Simulation summary

Within ωB97M-V/SMD//B3LYP-D4, the breaking of the Si–N bond of SiF2-NH by a water molecule with the aid of H3PO4 in aqueous medium (silicon nitride modeled as the ring cluster SiF2NH(SiH2NH)2) (with 3 extra explicit water molecules and 1 M etchant, via an associative route) (remark: this method missed its lab check) is found to have an electronic energy of the seventh intermediate relative to the separated reactants (adduct) of -59.9 kJ/mol, an electronic energy of the seventh transition state relative to the separated reactants (Si-N breaks) of -41.9 kJ/mol and an electronic energy of the product complex relative to the isolated reactants of -100.3 kJ mol⁻¹.